DFT results

r²SCAN gives ordered CaMg0.25Zn0.75 (R-3m) a modulus of rigidity (G) of 20.4 GPa, a modulus of elasticity of 50.8 GPa, a Poisson's ratio (μ) of 0.24, a theoretical density of 3.05 g/cm³, a bulk modulus of 33.2 GPa and an AU of 1.0.